ordered In₀.₄Al₀.₄Ga₀.₂As₀.₈Sb₀.₂ [Imm2, no. 44]
functional: HSE06 hybrid DFT
mixing energy relative to In₂Ga₃As₄Sb and In₂Al₃As₄Sb in the Imm2 structure: -4.264 meV/atom